Calculated properties

Within MACE-MPA-0 (machine-learned potential), Hg2Zn3Se3Te2 in Cm is found to have an E_form of -0.43 eV per atom.
Within PET-OMat-S (machine-learned potential), EuC2 (europium dicarbide) in C2/c is found to have an E_form of -0.11 eV per atom. In experiments on EuC2 (phase not stated), the formation enthalpy is -15 kcal/mol (298 K).
CoGa2SSe3 in P1 was studied in hybrid DFT (HSE06) (remark: not the ground state), where its E_form equals -0.78 eV per atom.
KOsAlH6 in P312 was studied in DFT-LDA (remark: doubtful: it includes the strain energy of another functional's geometry), where its E_form equals -0.35 eV per atom.
Within mBEEF, ScMnC2 in P4/nmm (remark: doubtful) is found to have an E_form of -0.27 eV per atom.
Ti2RhAl5 in C2/m was studied in RPA@r2SCAN, where its E_form equals -0.40 eV per atom.
Cs2TaI6 in P-3m1 was studied in DFT (r2SCAN), where its E_form equals -1.24 eV per atom.
Within DFT (PBEsol), MgAuB4 in P6/mmm is found to have an E_form of 0.25 eV per atom.
Within MACE-MPA-0 (machine-learned potential), La4CuPdSn8 in Cm is found to have an E_form of -0.68 eV per atom.
Within DFT (PBEsol), RbMnCl3 in Pm-3m is found to have an E_form of -1.49 eV per atom. Measurements on RbMnCl3 (hexagonal, hexagonal BaTiO3 type, P63/mmc) find a formation enthalpy of -224.7 kcal/mol (298 K, solution calorimetry).
LaGaO in P4/nmm was studied in DFT (PBEsol), where its E_form equals -2.05 eV per atom.
Within SOGGA11, Pt3BiSb2 in Cmcm is found to have an E_form of -0.44 eV per atom.
Rb3KCu2Sb2 in Pm was studied in BEEF-vdW, where its E_form equals -0.34 eV per atom.
PbSnTe2 in Amm2 was studied in r2SCAN+rVV10, where its E_form equals -0.35 eV per atom.
Cd3PtGa3Ge2 in P-62m was studied in DFT (r2SCAN), where its E_form equals -0.04 eV per atom.
Within DFT (PBEsol), CsNa2Bi in Fm-3m is found to have an E_form of -0.36 eV per atom.
Within TM, AsSb2Se4 in R-3m (remark: doubtful: it includes the strain energy of another functional's geometry) is found to have an E_form of -0.12 eV per atom.
Within N12, TaNb2Mo3 in I4/mmm (I4/mmm order with 67% unlike pairs) (remark: doubtful: it includes the strain energy of another functional's geometry) is found to have an E_form of -0.14 eV per atom.
NaAlSe2 in I-42d was studied in DFT (r2SCAN) (remark: doubtful: it includes the strain energy of another functional's geometry), where its E_form equals -1.23 eV per atom.
Within WC, Ga3B3P2Sb4 in Cm (remark: doubtful: it includes the strain energy of another functional's geometry) is found to have an E_form of 0.07 eV per atom.
Within DFT (r2SCAN), Sr3PtIn3Sn2 in P-62m is found to have an E_form of -0.72 eV per atom.
Ni2Ag4Cu3Sn3 in P3m1 was studied in LAK (remark: doubtful: it includes the strain energy of another functional's geometry), where its E_form equals 0.26 eV per atom.
BeMg3SeTe3 in Amm2 was studied in hybrid DFT (HSE06), where its E_form equals -0.96 eV per atom.
Within PET-OMat-S (machine-learned potential), Pb2GeZnTe4 in Cmmm is found to have an E_form of -0.19 eV per atom.
BaSrRhH5 in Imm2 was studied in SevenNet-l3i5 (machine-learned potential), where its E_form equals -0.52 eV per atom.
Within RPA@r2SCAN, Sr2LiAuO4 in P4/mmm is found to have an E_form of -2.08 eV per atom.
BaSrP2F10 in Imm2 was studied in PET-MAD-S 1.6+D3(BJ) (machine-learned potential), where its E_form equals -3.10 eV per atom.
Within WC, Cd3PbSe2Te2 in Fmm2 (remark: doubtful: it includes the strain energy of another functional's geometry) is found to have an E_form of -0.37 eV per atom.
Sn5Si4C in Imm2 was studied in DFT (r2SCAN), where its E_form equals 0.46 eV per atom.
NaSnF2Br in P21/m was studied in hybrid DFT (HSE06), where its E_form equals -2.10 eV per atom.
Ti2PtPdGa2 in P-6m2 was studied in rSCAN (remark: doubtful: it includes the strain energy of another functional's geometry), where its E_form equals -0.79 eV per atom.
Within DFT (r2SCAN), Nb2Cu3Ir in P63/mmc (remark: doubtful: it includes the strain energy of another functional's geometry) is found to have an E_form of -0.09 eV per atom.